First-principles data

Formula; Space group; System; Functional; Bond length C-Si (the shortest at the defect, 64-site cell, one k-point) [Å]
diamond cubic Si; Fd-3m; Te on Si's site next to interstitial C, charge +2, C1 symmetry; RPBE at r2SCAN's lattice; 1.804